Computed values

| compound | theory | E<sub>a</sub> from the adsorbed reactant [eV] | apparent activation energy relative to the gas-phase reactant [eV] |
|---|---|---|---|
| reaction Zn(N(CH3)2)(C2H5)* → Zn(N(CH3)2)* + C2H5* on Mo(110) | RPBE//rev-vdW-DF2 | 0.67 | -0.70 |